Simulation summary

When Pt substituting for Ni (12-fold site) in CuAuNi2 (#99) (1/16 substitution) is calculated with r2SCAN (remark: doubtful), the net spin magnetic moment per cell is 10.45 Bohr magnetons.

We ran r2SCAN+SOC on Sb substituting for Te in KTe (#194) (1/16 substitution) and found that its net spin magnetic moment per cell is 0.972 Bohr magnetons, its highest spin moment of any atom is 0.244 Bohr magnetons and its magnitude of the largest atomic orbital magnetic moment is 0.197 Bohr magnetons.

When Ca substituting for Y in Y2SrO4 (#227) (1/8 substitution) is calculated with r2SCAN-L, the net spin magnetic moment per cell is 0.920 Bohr magnetons and the highest spin moment of any atom is 0.094 Bohr magnetons.

When vanadium substituting for Sn in thoreaulite (SnTa2O6) (1/4 substitution) is calculated with PBEsol, the net spin magnetic moment per cell is 3 Bohr magnetons and the highest spin moment of any atom is 1.902 Bohr magnetons.

When a neutral Mg vacancy (6-fold site) in SnZnMgO4 (#8) (supercell of 28 atoms) is calculated with optB88-vdW, the net spin magnetic moment per cell is 1.991 Bohr magnetons and the highest spin moment of any atom is 0.633 Bohr magnetons.

When a neutral Fe antisite on the Cu site in CuPt6Fe (#225) (supercell of 32 atoms) is calculated with r2SCAN (remark: not the ground state; doubtful), the net spin magnetic moment per cell is 22.55 Bohr magnetons.

We ran r2SCAN on a neutral Sc vacancy (site 2 of 3) in ordered Sc0.5Al0.5N (#10) (supercell of 32 atoms) (remark: doubtful: the moment doesn't fit the electron count, so bands are partly filled on this k-mesh) and found that its net spin magnetic moment per cell is 2.45 Bohr magnetons and its highest spin moment of any atom is 0.547 Bohr magnetons.

When In substituting for Sn in SnKH (#2) (1/12 substitution) is calculated with r2SCAN, the net spin magnetic moment per cell is 1 Bohr magnetons and the highest spin moment of any atom is 0.018 Bohr magnetons.